DFT results

HISS predicts that AcAgOSe [P4/nmm] has a calculated minimum direct band gap of 2.397 eV.
r²SCAN+rVV10 gives La$_2$O$_5$Te$_2$Zr$_2$ [I4/mmm] (pressure: 9 GPa) a calculated minimum direct band gap of 0.959 eV.
PBEsol0 gives Al$_5$As$_3$N$_2$ [I$\bar{4}$m2] a calculated minimum direct band gap of 2.787 eV.
M05-2X gives Cd2Mg2SSe3 [P3m1] a calculated minimum direct band gap of 4.537 eV.
DD-r²SCANH predicts that trirutile zinc tantalate (ε_[001] = -3%, uniaxial) has a calculated minimum direct band gap of 5.065 eV. When unstrained ZnTa2O6 (Pbcn) is measured, the band gap is 4.36 eV.
LC-ωPBE gives C$_2$F$_4$GaLu$_3$ [Cm] a calculated minimum direct band gap of 7.533 eV.
HSE06 hybrid DFT predicts that Al$_2$As$_2$InSb [P3m1] has a calculated minimum direct band gap of 1.028 eV.
SCAN0 predicts that Mg2CdZnO4 [Pmmm] has a calculated minimum direct band gap of 3.546 eV.